Crystal & Space group & Case & Method & Remark & Formation enthalpy [eV] \\
\hline
In₂Ga₃AlN₆ & P3m1, no. 156 & neutral Va_N center (site 3 of 6), vs. pure elements, 48 atoms/cell & PET-OMat-S (machine-learned potential) & - & 2.2 \\
Hf₄TiS₁₀ & P-1, no. 2 & neutral Hᵢ center, vs. pure elements, 30 atoms/cell & DFT (LDA) & doubtful: it includes the strain energy of another functional's geometry & 0.0 \\
Pb₄S₂SeTe & P-1, no. 2 & neutral Va_Te center, vs. pure elements, 32 atoms/cell & DFT-PBE & doubtful: it includes the strain energy of another functional's geometry & 1.5 \\
hP12-WB2 & P63/mmc & neutral B interstitial, 48-atom cell, B-rich & DFT-PBEsol & - & 3.1 \\
CuZnO₂ & P3m1, no. 156 & neutral Zn_Cu center (site 3 of 3), vs. pure elements, 48 atoms/cell & AM05 & doubtful: it includes the strain energy of another functional's geometry & -1.8 \\
NbMoSe4 & P-6m2 & neutral Mo vacancy, 24-atom cell, from the pure elements & rev-vdW-DF2 & - & 5.0 \\
MgCu2-type ZrV₂ & - & neutral Va_Zr center, zirconium-rich, 24 atoms/cell & PET-OMAD-S (machine-learned potential) & - & 3.4 \\
Ga₄As₃P & P-43m, no. 215 & neutral Hᵢ center, vs. pure elements, 32 atoms/cell & PW91 & - & 1.6 \\
SrAlSi & P-6m2, no. 187 & neutral Al_Si center, vs. pure elements, 24 atoms/cell & DFT-PBEsol & - & 0.7 \\
Cd₂HgSeTe₂ & P3m1, no. 156 & neutral Hg_Se center, vs. pure elements, 24 atoms/cell & DFT-r2SCAN & - & 3.0 \\
CuPt-type Ga₂AsSb & - & neutral Liᵢ center, vs. pure elements, 52 atoms/cell & PET-MAD-S 1.6 (machine-learned potential) & - & -0.5 \\
Sc2GaAl3N6 & Cm & neutral N vacancy (next to 1 Al, 1 Ga and 2 Sc), 36-atom cell, from the pure elements & DFT-PBEsol & - & 3.7 \\
InGa3Al2N6 & Cm & neutral Al vacancy (site 1 of 2), 36-atom cell, from the pure elements & PET-OMat-S+D3(BJ) (machine-learned potential) & - & 9.6 \\
WRu & P-6m2, no. 187 & neutral Va_Ru center, ruthenium-rich, 36 atoms/cell & RPBE & doubtful: it includes the strain energy of another functional's geometry & 2.6 \\
Co₃NiSi₈ & Pm-3m, no. 221 & neutral Va_Si center, vs. pure elements, 24 atoms/cell & PET-OMat-S (machine-learned potential) & - & 2.1 \\
Th₃Au₄ & R-3, no. 148 & neutral Auᵢ center, gold-rich, 28 atoms/cell & PET-OMat-S (machine-learned potential) & - & 0.9 \\
chalcopyrite copper aluminum disulfide & I-42d, no. 122 & neutral Al_Cu center, vs. pure elements, 32 atoms/cell & DFT-PBEsol & - & 2.6 \\
PbBi₂Te₄ & R3m, no. 160 & neutral Cuᵢ center, vs. pure elements, 28 atoms/cell & rev-vdW-DF2 & - & 0.6 \\
zinc tin nitride & R3m, no. 160 & neutral Va_Zn center, vs. pure elements, 28 atoms/cell & DFT (LDA) & doubtful: it includes the strain energy of another functional's geometry & 4.8 \\
LaCuGa₃ & I4mm, no. 107 & neutral Ga_Cu center, vs. pure elements, 25 atoms/cell & DFT-r2SCAN & - & 0.0 \\
Hf₃Ti₂Ga₃ & P6₃/mcm, no. 193 & neutral Va_Ti center, vs. pure elements, 32 atoms/cell & DFT (LDA) & - & 3.0 \\
Ga₂PAs & R3m, no. 160 & neutral Va_Ga center (next to 1 As and 3 P), vs. pure elements, 32 atoms/cell & WC & doubtful: it includes the strain energy of another functional's geometry & 3.6 \\
Na2CdSiO4 & C2221 & neutral He interstitial, 32-atom cell, from the pure elements & MACE-MPA-0 (machine-learned potential) & - & 0.3 \\
InGa2N3 & P63mc & neutral In vacancy, 36-atom cell, from the pure elements & DFT-r2SCAN & doubtful: it includes the strain energy of another functional's geometry & 5.8 \\